Computed values

PdNi (space group P-6m2), (11-20) surface, 6.8 Å film by PBE -> spin polarization around the Fermi energy -76.81 %, maximum local spin moment 0.921 μ_B